Computed values

Task: estimate the LAK on r2SCAN geometries result for an O atom (bonded to 3 Ga; 3.34 Å from the defect) at interstitial H (charge -1; as a hydroxyl; nearest metals Ga at 2.5 Å, Ga at 2.5 Å, Ga at 2.8 Å, Ga at 2.9 Å and Ga at 3.1 Å) in amorphous form of Ga2O3 (remark: such values missed their lab check; a learned potential made the glass; metals trap two of the electrons).
Answer: quadrupole coupling C_Q of ¹⁷O 5.16 MHz

Task: estimate the LAK on r2SCAN geometries result for an O atom (bonded to 3 Ga; 3.67 Å from the defect) at an O vacancy (charge +2; the missing O was bonded to 3 Ga; nearest metals Ga at 2.0 Å, Ga at 2.0 Å, Ga at 2.3 Å, Ga at 2.8 Å and Ga at 3.0 Å) in a-InGaO (In:Ga = 1:5) (remark: such values missed their lab check; a learned potential made the glass).
Answer: quadrupole coupling C_Q of ¹⁷O 4.71 MHz

Q: What does LAK on r2SCAN geometries give for an O atom (bonded to 3 Ga at 1.82 to 1.93 Å) in a-GaZnO (Ga:Zn = 5:1) (defect-free, quenched sample 8) (remark: such values missed their lab check; a learned potential made the glass)?
A: The quadrupole coupling C_Q of ¹⁷O is 5.07 MHz.

Task: estimate the r2SCAN result for an O atom (bonded to 2 In and 2 Zn; 3.45 Å from the defect) at interstitial H (charge +1; as a hydroxyl; nearest metals Zn at 2.4 Å, Zn at 2.4 Å, In at 2.6 Å, Ga at 2.7 Å and In at 2.9 Å) in amorphous In-Ga-Zn-O (In:Ga:Zn = 5:1:6) (remark: such values missed their lab check; a learned potential made the glass).
Answer: quadrupole coupling C_Q of ¹⁷O 2.90 MHz and field-gradient asymmetry η 0.49

Q: What does r2SCAN give for an O atom (bonded to 2 In and 1 Ga; 3.99 Å from the defect) at interstitial H (charge +1; as a hydroxyl; nearest metals Ga at 2.4 Å, In at 2.6 Å, In at 2.6 Å, In at 2.7 Å and In at 2.9 Å) in a-InGaO (In:Ga = 1:1) (remark: such values missed their lab check; a learned potential made the glass)?
A: The quadrupole coupling C_Q of ¹⁷O is 5.44 MHz and the field-gradient asymmetry η is 0.30.

Task: estimate the r2SCAN with semicore states result for an O atom (bonded to 2 In and 2 Zn at 2.00 to 2.26 Å) in amorphous In-Zn oxide (In:Zn = 1:5) (defect-free, quenched sample 4) (remark: such values missed their lab check; a learned potential made the glass).
Answer: quadrupole coupling C_Q of ¹⁷O -2.68 MHz

Q: What does r2SCAN with semicore states give for an O atom (bonded to 4 In at 2.10 to 2.30 Å) (the higher in coupling of 2 such) in amorphous form of In2O3 (defect-free, quenched sample 5) (remark: such values missed their lab check; a learned potential made the glass)?
A: The quadrupole coupling C_Q of ¹⁷O is -1.66 MHz.

Q: What does r2SCAN with semicore states give for an O atom (bonded to 2 In and 1 Zn at 1.96 to 2.05 Å) in amorphous In-Ga-Zn oxide (In:Ga:Zn = 4:1:1) (defect-free, quenched sample 5) (remark: such values missed their lab check; a learned potential made the glass)?
A: The quadrupole coupling C_Q of ¹⁷O is 4.71 MHz.

Q: What does LAK on r2SCAN geometries give for an O atom (bonded to 1 In, 2 Ga and 1 Zn; 2.51 Å from the defect) at an O vacancy (charge +2; the missing O was bonded to 2 In, 1 Ga and 1 Zn; nearest metals In at 2.3 Å, Zn at 2.3 Å, In at 2.9 Å, Ga at 2.9 Å and Ga at 3.4 Å) in amorphous In-Ga-Zn-O (In:Ga:Zn = 2:3:1) (remark: such values missed their lab check; a learned potential made the glass)?
A: The quadrupole coupling C_Q of ¹⁷O is 2.00 MHz.

Q: What does LAK on r2SCAN geometries give for an O atom (bonded to 1 In and 3 Zn; to 2 In and 1 Zn without the defect; 2.15 Å from the defect) at an O vacancy with one H 3.6 Å away (charge -1; as H on metal; the missing O was bonded to 2 In and 1 Zn; the metals nearest to the vacant site are Zn at 1.4 Å, Ga at 1.5 Å, In at 2.4 Å, Zn at 2.9 Å and Zn at 3.5 Å) in non-crystalline InGaZnO4 formed by cooling at 3 kelvin per picosecond (remark: such values missed their lab check; a learned potential made the glass; metals trap two of the electrons, and in HSE06 such forms are almost never as stable as charge +1)?
A: The quadrupole coupling C_Q of ¹⁷O is -4.82 MHz.

Q: What does r2SCAN give for an O atom (bonded to 1 In, 2 Ga and 1 Zn; 2.75 Å from the defect) at an O vacancy (charge 0; the missing O was bonded to 1 In and 2 Ga; nearest metals Ga at 1.4 Å, Ga at 1.5 Å, In at 3.3 Å, In at 3.4 Å and Ga at 3.5 Å) in amorphous In-Ga-Zn-O (In:Ga:Zn = 1:2:1) (remark: such values missed their lab check; a learned potential made the glass; includes a lasting rearrangement of the glass)?
A: The quadrupole coupling C_Q of ¹⁷O is 3.11 MHz and the field-gradient asymmetry η is 0.62.

Task: estimate the LAK on r2SCAN geometries result for an O atom (bonded to 1 Ga and 3 Zn; 3.36 Å from the defect) at an O vacancy holding one H (charge +1; as H on metal; the missing O was bonded to 1 Ga and 2 Zn; nearest metals Zn at 1.7 Å, Zn at 1.9 Å, Ga at 2.4 Å, Zn at 2.8 Å and Zn at 2.8 Å) in a-GaZnO (Ga:Zn = 1:5) (remark: such values missed their lab check; a learned potential made the glass).
Answer: quadrupole coupling C_Q of ¹⁷O 1.68 MHz